DFT results

1. BCl₃ adsorbed on the Ni (111) facet: rev-vdW-DF2 minimum bond length from adsorbed-species chlorine to surface nickel 2.32 Å, minimum bond length from adsorbed-species boron to surface nickel 2.18 Å, length of the Cl–B bond in the adsorbed state 1.90 Å